Calculated properties

According to r²SCAN ΔSCF on r²SCAN+rVV10 geometries, a Hf atom (in C4H15HfN2O3Si; bonded to 3 O and N, and to 2 O of the surface) of the adsorbed product of the step Hf-O-H* + SiH(NMe2)3 → Hf-O-SiH(NMe2)2* + HNMe2 (earlier: HfCl4 binds at O-H and loses Cl as HCl, then H2O replaces the grafted group's Cl with OH, releasing HCl (three times)) on (101)-oriented α-cristobalite SiO$_{2}$ with a single-silanol surface concentration of 4.9 × 10¹⁴ cm⁻² (coverage = 0.61/nm2) (remark: its lab check passed, but had no case like this; its calibration, in a metal, may not carry over; the product may have lower forms; less sure for a transition metal in a compound) has an E$_{B}$(Hf 4f7/2) (adsorbate-free surface E$_{vac}$ = 0, calibrated to one experimental line) of 22.57 eV.
According to PBEsol ΔSCF on r²SCAN+rVV10 geometries, a C atom (in CH3; bonded to 3 H, and to 3 Ru of the surface) of reacted SiMe3(OEt) (split into C4H11OSi (on Ru) and CH3 (on Ru)) on bare Ru(0001) surface (coverage = 0.99/nm2) (remark: not checked against measurements; other products may be lower) has a core-level C 1s binding-energy shift (relative to C bonded to 3 H and Si in gaseous SiMe3(OEt), after adding the adsorbate-free surface's work function) of -0.40 eV.
According to HSE06, interstitial F in a non-crystalline In-Ga-Zn mixed oxide (In:Ga:Zn = 5:1:3 by moles of metal) (fluoride site in the -1 state, F–cation distances 2.02 Å (Zn), 2.33 Å (In), 2.38 Å (In), E$_{F}$ at the CB edge, vs. ½F$_{2}$) (remark: a learned potential made the glass; not checked against measurements; one site in one model) has a defect formation energy, q = -1 of -2.84 eV.
According to r²SCAN+rVV10, a surface O atom (bonded to H and Hf, and to In of the adsorbate; 0.1 Å above the adsorbate-free surface's top heavy atom) beside intact adsorbed InMe3 on monoclinic HfO$_{2}$($\bar{1}$11) hydroxylated to 2.3 bridged and 2.3 terminal OH groups/nm² (coverage = 0.76/nm2) has a r(O-H) of 0.96 Å, a r(O-Hf) of 2.08 Å and an interatomic distance of the O-In bond (substrate to adsorbate) of 2.22 Å.
At the LDA on PBEsol geometries level, a random distribution of aluminum vacancies in Al$_{3}$V (space group #139) (D022 structure, 6.2 per 100 lattice sites, or 8% of the Al sites, begun with parallel moments) (remark: a cell changed shape, which a film might not allow) shows a density of states at the Fermi level of 0.68 states/(eV atom).
At the r2SCAN level, a Si dangling bond (backed by three O) near the interface of nitrided SiO2 on Si0.75Ge0.25(110) strained to Si (6.1 Å into the a-SiO$_{2}$ from interface 1) (remark: one site in one model; one charge is only metastable; the same calculation in HSE06 missed its lab check) shows an energy of the +1/0 transition level relative to the valence-band edge of Si$_{0.75}$Ge$_{0.25}$ of -0.17 eV.
According to HSE06, a peroxide defect (q = +2) formed by hole self-trapping in amorphous In-Ga oxide with In:Ga = 2:1 (localized within a few Å of an O site at the valence band maximum, originally coordinated by one Ga (1.82 Å) and two In (2.11, 2.25 Å), Fermi level at the CBM, referenced to the defect-free film) (remark: a learned potential made the glass; not checked against measurements, and a related check on crystals missed; one site in one model) has a defect formation energy, q = +2 of 2.88 eV.
According to harmonic transition-state theory on rev-vdW-DF2, *TiNF$_{2}$ + *H → *TiNF + *HF on the mixed N/Ti-terminated TiN(100) surface (remark: this method missed its lab check on barriers; freeing the products takes more than this barrier; a reactant or product has no intact minimum) has a log10 of the forward rate constant in s⁻¹ at 200 °C, per site at unit coverages of -10.3, a log10 of the forward rate constant in s⁻¹ at 300 °C, per site at unit coverages of -6.1 and a log10 of the forward rate constant in s⁻¹ at 400 °C, per site at unit coverages of -3.2.
According to r²SCAN + T-matrix, Nb on a lattice site (Nb$_{\mathrm{Si}}$) in Si (charge state +1, Nb relaxed off-center) (remark: not checked against measurements) has a ν$_{res}$ for phonon scattering of 3.0 THz.
According to LAK on r²SCAN geometries, an O atom (bonded to 1 Ga and 2 Zn at 1.82 to 1.97 Å) in a-Ga-Zn-O (cation ratio Ga:Zn = 2:1) (pristine structure from quench run 1) (remark: such values missed their lab check; a learned potential made the glass; the sign means little, as η is near 1) has a ¹⁷O quadrupole coupling C_Q (eQV_zz/h) of -3.50 MHz.
At the rev-vdW-DF2 level, W(N(CH3)2)2 adsorbed on Si-terminated tetragonal WSi2(112) shows a nearest-neighbour W_ads–Si_surf distance of 2.47 Å, a d$_{min}$(W_ads-W_surf) of 3.20 Å, a nearest-neighbour N_ads–Si_surf distance of 1.86 Å, a W-N bond length of the adsorbed species of 2.32 Å and a longest C-N bond length in the adsorbate of 1.48 Å.
At the RPBE//rev-vdW-DF2 level, WOBr2 adsorbed on W(110) (remark: the same calculation in rev-vdW-DF2 missed its lab check; some starts fell apart, so it may be short-lived) shows an energy of adsorption (negative = exothermic) of -3.56 eV and a formation energy (reference phases: W(s), HBr(g), H$_{2}$O(g), H$_{2}$(g)) of -2.60 eV.
According to ωB97M-V//ωB97X-D3(BJ), the gas-phase ion-pair formation e⁻ + SnHEt3 → SnHEt2⁻ + C2H5⁺ + e⁻ (remark: not checked against measurements) has a minimum energy thermochemically required for the reaction at 0 K of 9.08 eV.
At the ωB97X-D3(BJ) level, the gas-phase encounter complex of HfCl$_{4}$ and SiH(NH$_{2}$)$_{3}$ leading to HfHCl$_{3}$ and SiCl(NH$_{2}$)$_{3}$ (singlet; second reactant: a molecular model of a hydride on nitride; surface modeled: silicon nitride) shows a d(Hf–Cl) for the bond broken by the reaction of 2.44 Å, a Hf-Cl Mayer bond order (bond broken by the reaction) of 0.88, a d(Si–H) for the bond broken by the reaction of 1.48 Å, a Si-H Mayer bond order (bond broken by the reaction) of 0.98, a Hf-H internuclear distance for the bond formed in going from reactants to products of 4.16 Å and a Hf–H Mayer BO (bond made in the reaction) of 0.00.
At the PW6B95-D3(BJ)//ωB97X-D3(BJ) level, the gas-phase silylation B(CH3)3 + SiH4 → CH3B(CH3)SiH3 + CH4 (remark: not checked against measurements) shows a ΔH$_{rxn}$ at 298 K of 23.7 kJ mol⁻¹.
According to r²SCAN+rVV10 on rescaled r²SCAN geometries, O at an interstitial site (O$_{\mathrm{i}}$) in Cu (space group #225) (in equilibrium with H$_{2}$O and H$_{2}$ at 1 bar each, compound phases excluded) (remark: the same calculation in r2SCAN missed its lab check on heats of solution) has a log10 of the oxygen solubility (atoms per host atom) at 100 °C of -33.8, a log10 of the oxygen solubility (atoms per host atom) at 400 °C of -19.6 and a log10 of the oxygen solubility (atoms per host atom) at 800 °C of -12.9.
According to HSE06 on r²SCAN geometries, Zn_i in amorphous Al$_{2}$O$_{3}$ (E$_{F}$ halfway between the valence and conduction band edges) (remark: not checked against measurements; a learned potential made the glass) has a charge state with the lowest formation energy of 2 e.
At the ωB97M-V//r²SCAN+rVV10 level, clean anatase TiO$_{2}$(101) with adsorbed HCHO (molecular adsorbate, areal density 0.86 nm⁻²) shows an adsorption energy, defined as E(adsorbate/surface) − E(surface) − E(free adsorbate) of -0.94 eV.
At the PBE0-D4//rev-vdW-DF2 level, solid Zr(C8H16NO)4 (C8H16NO has SMILES CC(C)N=C([O-])C(C)(C)C) (molecular crystal, space group Cc, 2 formula units per primitive cell) (remark: the same calculation in rev-vdW-DF2 missed its lab check on differences between like compounds; melting and decomposition are ignored; this method overstates metal-organics' vapor pressures, on average over tenfold) shows a log10 VP (Pa, 25 °C) of -3.3, a log10 VP (Pa, 200 °C) of 4.7, a log10 VP (Pa, 250 °C) of 5.9, a log10 VP (Pa, 300 °C) of 7.0 and a sublimation point at 1 Torr of 399 K.
According to r2SCAN, an added chlorine atom in amorphous Ti$_{35}$Si$_{22}$N$_{43}$ (in one cell, at the most stable site, with nearby atoms Ti 2.51, Ti 2.56, Ti 2.70, Ti 3.05, Ti 3.09 Å away) (remark: a most stable site has a host atom moved to another place, and a lower one may have been missed; a learned potential made the glass) has a Cl Bader charge of -0.78 e, an approximate V̄_Cl per atom of 6.9 Å³ and a displacement of the most displaced host atom (Ti) of 1.59 Å.
According to r²SCAN+rVV10, Y-substituted polar orthorhombic Hf$_{0.5}$Zr$_{0.5}$O$_{2}$ with Y on 6.25% of cation sites and 1.56% of the O sites vacant to compensate it (ε = -2% (biaxial), (111) film, Hf$_{15}$Zr$_{15}$Y$_{2}$O$_{63}$ SQS supercell, uniform P reversal, oxygen moving across the cation planes via a Pbcm structure) (remark: this method missed its lab check; real films switch at far lower fields) has a forward intrinsic coercive field (maximum-slope estimate from the switching path) of 15.6 MV/cm and an intrinsic coercive field from the maximum slope of the switching path, backward of 14.5 MV/cm.
According to LDA, wurtzite ZnO containing 66.7 at.% magnesium relative to total cations ((0001) film biaxially strained by +1%, one Mg$_{32}$Zn$_{16}$O$_{48}$ SQS, P reversal in 48 f.u., lowest path found, path unconstrained) (remark: not checked against measurements) has a switching barrier E$_{b}$ of 52.0 meV per formula unit.
According to transition-state theory with Eckart tunneling on ωB97M-V//ωB97X-D3(BJ), the gas-phase abstraction reaction of SiHCl$_{3}$ with NH$_{2}$ to give SiCl$_{3}$ and NH$_{3}$ has a log10 P$_{rxn}$ (per collision, T = 100 °C, high-pressure limit) of -5.5, a log10 P$_{rxn}$ (per collision, T = 200 °C, high-pressure limit) of -5.1, a log10 P$_{rxn}$ (per collision, T = 300 °C, high-pressure limit) of -4.8 and a log10 P$_{rxn}$ (per collision, T = 400 °C, high-pressure limit) of -4.6.
According to r²SCAN+rVV10, TiO$_{2}$ (rutile) ((111) film clamped to the lattice of SnO2, space group Cc, the ideal rutile cell's axes a ≤ b) (remark: not checked against measurements) has a unit cell parameter a of 4.740 Å, a b-axis lattice constant of 4.740 Å, a lattice constant c of 2.960 Å, a cell volume divided by the number of formula units of 33.15 Å³ and a maximum deviation from 90° of the angles between lattice vectors of 3.2 °.
At the B2GP-PLYP-D3(BJ)//ωB97X-D3(BJ) level, the gas-phase dissociative ionization e⁻ + SnMeCl → SnCl⁺ + CH3 + 2 e⁻ (remark: not checked against measurements) shows a minimum energy thermochemically required for the reaction at 0 K of 9.45 eV.
According to HSE06 on r²SCAN+rVV10 geometries, a t-ZrO$_{2}$ (001) slab in vacuum (P42/nmc, 6 cation layers) (indices referred to a 3.6 × 3.6 × 5.2 Å cell, in-plane lattice parameters optimized, as-cut areas used, clean surfaces) (remark: not checked against measurements; the film left that phase as it relaxed, and what it became depends on the search; the k-mesh can miss a band edge) has a mean IE of the two faces of 9.08 eV, an EA (average of both surfaces) of 3.53 eV and a calculated bandgap energy (counting any surface states) of 5.55 eV.
According to HISS + transition-state theory with r²SCAN prefactors, interstitial H in amorphous In-Ga-Zn oxide (In:Ga:Zn = 2:1:1) (171-atom sample no. 7) (remark: a learned potential made the glass; the activation energy is too high, to judge by measurements) has an E$_{a}$ from an Arrhenius fit of the defect diffusivity over 100–400 °C, charge state +1 of 1.23 eV and a log10 D$_{0}$ (cm²/s), q = +1, 100–400 °C of -1.1.
At the harmonic transition-state theory on r²SCAN+rVV10//rev-vdW-DF2 level, Mo(C$_{6}$H$_{6}$)$_{2}$* → Mo(C$_{6}$H$_{6}$)* + C$_{6}$H$_{6}$* on Mo(110) precovered with 4.6 H atoms/nm² (slab area 1.75 × 10⁻¹⁴ cm² per cell) (remark: the same calculation in rev-vdW-DF2 missed its lab check on clean surfaces' barriers; a lower path, on which other bonds change too, may exist; the path may rise further; any barrier to entering the layer is left out; only an estimate, as no saddle converged; may be too fast, as any rise to the separated fragments isn't counted) shows a log10 of the probability of reaction per impinging gas molecule at 300 °C, provided the layer does not block it of 0.0.
At the PBEsol level, a single W adatom on a pseudomorphic W monolayer on Ta(110) (remark: the same calculation in r2SCAN+rVV10 missed its lab check on metal adatoms; the added element's arrangement is assumed) shows an adsorption energy referenced to the isolated gas-phase atom (negative if bound) of -7.700 eV.
According to r²SCAN+rVV10, the ligand transfer F* + AlCl(CH3)2 → Cl* + AlF(CH3)2, which hands Cl to a top In atom (originally bonded to 6 F) on InF3(01-12) (1.17 nm² cell) (remark: not checked against measurements) has an energy of adsorption before the reaction step (negative if bound) of -2.15 eV and a reaction energy ΔE = E(separated products) − E(separated reactants), lowest-energy surface structure found of -0.53 eV.
At the optB86b-vdW level, a bilayer of GaSe-type In2SSe (S-In-In-Se from the bottom) on InSe in AbbA CaaC stacking (stacking notation starts at the bottom, capitals mark anions, common in-plane lattice imposed on the layers) (remark: not checked against measurements) shows an electrostatic potential jump from the vacuum below to the vacuum above of 145.5 mV, a rigid-layer shear (C) mode frequency of 13.7 cm^-1 and a rigid-layer compressional mode frequency of 24.0 cm^-1.
At the r²SCAN+rVV10 level, an otherwise bare amorphous InGaZnO$_{4}$ slab carrying 12.0 adsorbed HCl per nm² (periodic surface cell, 1.16 nm² in area) (remark: a rebuilt layer, which a real surface needn't reach; one patch of a glass that a learned potential made) shows a mean Bader charge of added Cl bonded to 1 In of -0.60 e and a d(Cl-In), mean for added Cl bonded to 1 In of 2.360 Å.